We ran rev-vdW-DF2//r2SCAN+rVV10 on the etch step (*N)3Si(NH2) + HF(g) → (*N)2SiF(NH2) + *NH (HF breaking the Si-N back bond, with a neighbouring group of the surface as the proton's relay) on amorphous Si3N4 with NH2 and NH surface densities of 4.3 and 4.3 nm⁻² (at the Si that starts bonded to N at 1.72, N at 1.75, N at 1.77 and N at 1.77 Å, whose 1.77 Å bond breaks, 1.16 nm² cell) (remark: r2SCAN+rVV10 missed its lab check on barriers; a barrierless path may exist; a higher saddle may lie on the way; its edge-sharing tetrahedra may be unusually reactive; one patch of a glass that a learned potential made; one site of one small amorphous model; the saddle covers only a later part of the step; the surface is metastable, as it has a lower form) and found that its activation barrier relative to the adsorbed reactants is 2.16 eV and its E(TS) − E(separated reactants) is 1.18 eV.